Simulation summary

With DFT (r2SCAN), we obtain for Be4Si3CN8 (C2, No. 5) an average volume per atom of 7.8 Å^3/atom.
With DFT (PBEsol), we obtain for nitrogen replacing oxygen (5-fold site) in Ca6TiO8 (Fm-3m, No. 225) (6.25% N) a net spin magnetisation per cell of 0.999 μB.
Calculations on YGeS (P4/nmm, No. 129) with DFT (PBEsol) yield an average DOS within approximately ±0.2 eV of the Fermi level of 0.335 states/eV per atom.
With DFT (r2SCAN), we obtain for a neutral yttrium vacancy in La3YSb4 (Cmmm, No. 65) (32-atom cell) a mean radial shift ⟨Δr⟩ of the defect's first neighbours (negative if inward) of 0.122 Å and a largest displacement magnitude among host-lattice atoms of 0.146 Å.
With DFT (r2SCAN), we obtain for the (010) surface of Ta3W2C5 (Immm) (4.4 Å film) a WF of 3.54 eV.
Calculations on SrCuGa2Al (I-4m2) with hybrid DFT (HSE06) yield an average DOS within approximately ±0.2 eV of the Fermi level of 0.286 states/eV per atom.
Calculations on the (100) surface of VPt2Pd6 (Fmmm) (5.8 Å film) with r2SCAN+SOC (remark: doubtful: it includes the strain energy of another functional's geometry) yield a surface energy σ of 1.94 J/m^2.
Calculations on LaAgPb (P63mc, No. 186) with r2SCAN+SOC yield an average DOS within approximately ±0.2 eV of the Fermi level of 0.176 states/eV per atom.
With r2SCAN+rVV10, we obtain for a 2D sheet of SnMoSe3Te (Pm, No. 6) (1 layer) an average DOS within approximately ±0.2 eV of the Fermi level of 0.368 states/eV per atom.
With DFT (r2SCAN), we obtain for NbNi2Zn3 (P4/mmm, No. 123) a unit-cell edge length a of 2.878 Å and a c-axis length of 9.420 Å.
Calculations on the Zr2CuZn6(10-10) surface (P-3m1, No. 164) (9.3 Å film) with PET-OMAD-S (machine-learned potential) yield a surface energy σ of 1.56 J/m^2.
Calculations on the LaYAgCu(1 1 0) surface (P4mm, No. 99) (7.5 Å film) with DFT (PBEsol) yield an average DOS within approximately ±0.2 eV of the Fermi level of 0.979 states/eV per atom.